First-principles data

formula	symmetry	system	theory	remark	result
tetragonal moly disilicide	#139	unsupported 0.45-nm-thick nanosheet with (110) faces, made, 2 ML, T = 300 K, I ∥ [1$\bar{1}$$\bar{1}$]	RPBE on rescaled r²SCAN geometries	not checked against measurements	ballistic-limit G/W (chemical potential shift Δμ = -0.2 eV) 6.38 G₀/nm; ballistic-limit G/W (chemical potential shift Δμ = -0.1 eV) 5.39 G₀/nm; ballistic-limit G/W (chemical potential shift Δμ = +0.1 eV) 3.84 G₀/nm; ballistic-limit G/W (chemical potential shift Δμ = +0.2 eV) 4.04 G₀/nm
silver in place of an titanium atom in amorphous Ti$_{42}$Si$_8$N$_{50}$	-	averaged over sites	RPBE on r²SCAN geometries	not checked against measurements; a learned potential made the glass; sites were chosen for an easy hop of the host's atom	hopping barrier to a neighbouring vacant Ti site 0.25 eV
cubic indium(III) phosphide	#216	compression ∥ [111], all other σ$_{ij}$ = 0	DFT-PBEsol	-	true compressive stress at 0.8% compression 0.85 GPa; true compressive stress at 2% compression 2.12 GPa; true compressive stress at 4% compression 4.22 GPa; true compressive stress at 6% compression 6.21 GPa; true compressive stress at 8% compression 8.13 GPa; true compressive stress at 10% compression 9.91 GPa
gas-phase reaction Hf(OtBu)4 → Hf(OH)(OtBu)3 + Me2C=CH2	-	-	transition-state theory on r²SCAN-D4//PBE0-D3(BJ)	not checked against measurements	log10 of the high-pressure-limit rate constant in s⁻¹ at 200 °C -13.0; log10 of the high-pressure-limit rate constant in s⁻¹ at 300 °C -8.6; log10 of the high-pressure-limit rate constant in s⁻¹ at 400 °C -5.4
SiH2Br2 adsorbed on bare Cu(111)	-	coverage 1.14 per nm², intact	rev-vdW-DF2	the same calculation in r2SCAN+rVV10 missed its lab check; at best metastable, as a reacted form is lower in r2SCAN+rVV10	adsorbate binding energy E$_b$ (more negative = stronger binding) -0.58 eV
α-quartz silicon dioxide	-	$\mathrm{F_{i}}$–$\mathrm{H_{i}}$ center, charge -1, spin 1/2, about C1 symmetry, nucleus: O with 2 Si at 1.60 to 1.62 Å, 2.57 Å from the atom with the most spin, the lower in isotropic coupling's size of 2 such	DD-PBE0 on HSE06 geometries	this charge is never the stable one	¹⁷O isotropic hyperfine coupling constant -6.32 MHz; ¹⁷O anisotropic HFCC A$_{aniso}$ (A∥ = A$_{iso}$ + 2A_aniso) -2.38 MHz; ¹⁷O NQCC -5.42 MHz; site spin magnetisation (Voronoi-cell integration) 0.012 electrons
epitaxial Ir strained to the in-plane lattice of Cu(110)	-	-	rev-vdW-DF2	the same calculation in r2SCAN+rVV10 missed its lab check on wetting	differential formation energy per atom of monolayer 1, unstrained bulk metal reference (wetting if negative) 1.11 eV; differential formation energy per atom of monolayer 2 (reference: unstrained bulk metal) 0.02 eV; differential formation energy per atom of monolayer 3 (reference: unstrained bulk metal) 0.47 eV; change in surface energy on adding the first monolayer, relative to the bulk metal 1.94 J/m²; per-atom atomization energy of the first adsorbed monolayer, to free atoms and the bare substrate 6.60 eV; energy change per atom on swapping the first monolayer with the substrate's outermost layer -0.64 eV
Gd-Nb co-doped m-Hf$_{0.5}$Zr$_{0.5}$O$_2$ (P21/c), 12.5 cat% Gd and 12.5 cat% Nb	-	fully relaxed, single Hf$_{12}$Zr$_{12}$Gd$_4$Nb$_4$O$_{64}$ SQS	r²SCAN+rVV10	not checked against measurements	mean high-frequency relative permittivity 4.91
orthorhombic antipolar ZrO$_2$ (space group No. 61, Pbca) containing aluminum on 3.12% and tantalum on 3.12% of its cation sites	-	fully relaxed, single Zr$_{30}$AlTaO$_{64}$ SQS	DFT-PBEsol	not checked against measurements	pseudocubic short-axis length 5.009 Å; intermediate pseudocubic lattice parameter 5.058 Å; longest pseudocubic lattice constant 5.228 Å
one N atom replacing one O atom in amorphous In-Ga-Zn oxide (In:Ga:Zn atomic ratio 2:1:1)	-	averaged over sites	DFT-r2SCAN	a learned potential made the glass; not checked against measurements, and a related check on crystals missed	reaction energy ΔE for V_O (charge 0) + ½N$_2$ → filled site (charge -1) with E$_F$ at the conduction band minimum (negative if favourable) 0.50 eV; reaction energy ΔE for V_O (charge +2) + ½N$_2$ → filled site (charge -1) with E$_F$ at the conduction band minimum (negative if favourable) 0.82 eV
polar orthorhombic (Pca21) ZrO$_2$ with Gd on 6.25% of the cation sites and compensating vacancies on 1.56% of the O sites	-	fully relaxed, one Zr$_{30}$Gd$_2$O$_{63}$ special quasirandom structure (SQS), single-domain, x_1 along the long axis and x_3 along P, with P referenced to fluorite	DFT (LDA)	not checked against measurements	e$_{33}$ -1.26 C m⁻²; e$_{31}$ 0.38 C m⁻²; e$_{32}$ -1.55 C m⁻²; e$_{15}$ 0.08 C m⁻²; e$_{24}$ 0.95 C m⁻²
an isolated pair of neutral Au atoms	-	lowest electronic state found, spin-unrestricted	scalar-relativistic Hartree-Fock	unlike r2SCAN's	number of excess majority-spin electrons at a distance of 1.3 Å 4
Al(N(CH$_3$)$_3$)* dissociating to Al* + N(CH$_3$)$_3$* on RhAl(110) terminated by both Al and Rh	-	-	r²SCAN+rVV10//rev-vdW-DF2	the same calculation in rev-vdW-DF2 missed its lab check	reaction barrier measured from the adsorbed reactant 1.30 eV
thermal ALD of RuSi on Ru/Si-terminated CsCl-type RuSi(110) from RuF5, then Si3H8	-	doses: 10 Pa for 2 s then 100 Pa for 10 s, with 5 s purges	a mean-field microkinetic model on optB88-vdW//rev-vdW-DF2 (worse than guessing on published processes)	this model missed its lab check; saturation is unsure, as dense layers rebuild the surface; no growth of RuSi; that may be false, as this functional puts deposition too far uphill; the amount may depend on the film's assumed reach; a gap in growth may be false, as a full layer can jam in the model	net per-cycle Ru growth at 300 °C 0.10 atoms/nm²; net per-cycle Si growth at 300 °C 0.16 atoms/nm²
4H-SiC	P63mc	Ta on Si's site, 4H polytype, quasi-cubic (k) Si site, charge +1, no free-carrier scattering, 1e20 defects/cm³, averaged over directions	PBEsol (partly with r²SCAN force constants) + T-matrix and Boltzmann transport	the same calculation in r2SCAN missed its lab check on dopants that give free carriers; the defect's scattering is probably a little low; from a small supercell, whose images affect the defect strongly	300 K lattice thermal conductivity with phonon MFPs boundary-limited to 20 nm 24.7 W/m·K; 300 K lattice thermal conductivity with phonon MFPs boundary-limited to 100 nm 50.3 W/m·K; 300 K lattice thermal conductivity with phonon MFPs boundary-limited to 1000 nm 74.6 W/m·K
gas-phase reaction GeH3(SMe) → GeH3 + SMe	-	-	r²SCAN-D4//PBE0-D3(BJ)	not checked against measurements	ΔH$_{diss}$(298 K) of the bond 293.1 kJ/mol